Calculated properties

We ran r2SCAN on MgCd5S6 (P3m1) and found that its crystal density is 4.319 g/cm3, its mean nearest-neighbor separation is 2.520 Å, its lattice parameter a is 4.141 Å, its length of lattice vector c is 20.16 Å and its average S-site bond length (4 nearest neighbors) is 2.531 Å.
When AsNb₂Sb₂Ta (Imm2) is calculated with r2SCAN, the crystal density is 9.448 g/cm3, the mean nearest-neighbor separation is 2.721 Å, the lattice parameter a is 3.610 Å, the unit-cell edge length b is 3.611 Å, the length of lattice vector c is 36.95 Å and the average Sb-site bond length (6 nearest neighbors) is 2.781 Å.
When the Sr-Cd-Bi compound SrCd₂Bi₂ (P3̄m1) is calculated with r2SCAN, the crystal density is 7.409 g/cm3, the mean nearest-neighbor separation is 3.070 Å, the lattice parameter a is 4.863 Å, the length of lattice vector c is 7.993 Å and the average Cd-site bond length (4 nearest neighbors) is 2.995 Å.
When Bi2InTeSe3Cl (Cm) is calculated with PBEsol, the crystal density is 7.053 g/cm3, the mean nearest-neighbor separation is 2.811 Å, the lattice parameter a is 13.04 Å, the unit-cell edge length b is 4.087 Å, the length of lattice vector c is 9.419 Å and the β angle of the conventional unit cell is 119.0 degrees.
When Ru3Zr2Si (P-3m1) is calculated with r2SCAN, the crystal density is 9.071 g/cm3, the mean nearest-neighbor separation is 2.680 Å, the lattice parameter a is 4.448 Å, the length of lattice vector c is 5.489 Å, the mean nearest-neighbour (NN) distance of silicon for a coordination number of 8 is 2.730 Å and the mean nearest-neighbour (NN) distance of zirconium for a coordination number of 8 is 2.732 Å.
When CMo₃NZr (Imm2) is calculated with r2SCAN, the crystal density is 8.671 g/cm3, the mean nearest-neighbor separation is 2.127 Å, the lattice parameter a is 4.319 Å, the unit-cell edge length b is 4.385 Å, the length of lattice vector c is 8.193 Å and the average Zr-site bond length (3 nearest neighbors) is 2.213 Å.
We ran PBEsol on YTlTeS (C2/m) and found that its crystal density is 6.610 g/cm3, its mean nearest-neighbor separation is 2.919 Å, its lattice parameter a is 15.61 Å, its unit-cell edge length b is 4.145 Å, its length of lattice vector c is 7.100 Å and its β angle of the conventional unit cell is 97.68 degrees.
We ran r2SCAN+D3(BJ) on HfTi2S3Se2Te (Cm) and found that its crystal density is 5.346 g/cm3, its mean nearest-neighbor separation is 2.507 Å, its lattice parameter a is 13.75 Å, its unit-cell edge length b is 3.553 Å, its length of lattice vector c is 8.739 Å and its β angle of the conventional unit cell is 107.4 degrees.